Calculated properties

Within r2SCAN+rVV10, a neutral oxygen vacancy (VO) in Ru$_{2}$Bi$_{5}$O$_{12}$ in No. 12 is found to have a change in total cell magnetization due to one vacancy of 1.19 Bohr magnetons.
A neutral calcium vacancy (VCa) in Ag$_{2}$Ca in No. 194 was studied in r²SCAN, where its change in total cell magnetization due to one vacancy equals 0.00 Bohr magnetons.
Within r²SCAN, a neutral niobium vacancy (VNb) in Pt$_{3}$Nb$_{5}$ in No. 65 is found to have a change in total cell magnetization due to one vacancy of 0.00 Bohr magnetons.
Within r2SCAN+U, a neutral oxygen vacancy (Vac$_\text{O}$) in VTiLiO$_{4}$ in No. 78 is found to have a change in total cell magnetization due to one vacancy of 2 Bohr magnetons.